With r2SCAN+rVV10, we obtain for hexagonal Cu4Sn3Sb in P6_3/mmc an enthalpy of formation of 0.00 eV/atom.

With HSE06, we obtain for hexagonal ScCuSn in P6_3mc an enthalpy of formation of -0.61 eV/atom.

With r2SCAN+rVV10, we obtain for HgZn3S4 in I-42m an enthalpy of formation of -0.78 eV/atom.

Calculations on cubic Ni6GaO8 in Fm-3m with r2SCAN yield an enthalpy of formation of -1.25 eV/atom.

Calculations on tetragonal CsNa2Ba2H5Br2 in I4/mmm with r2SCAN yield an enthalpy of formation of -0.98 eV/atom.

Calculations on hexagonal B23C18N23 in P-6m2 with r2SCAN yield an enthalpy of formation of -0.99 eV/atom.

Calculations on ScRhZrRuTe2 in R3m with r2SCAN yield an enthalpy of formation of -1.00 eV/atom.

Calculations on trigonal Mg5Cu4Ge in P321 with r2SCAN yield an enthalpy of formation of -0.13 eV/atom.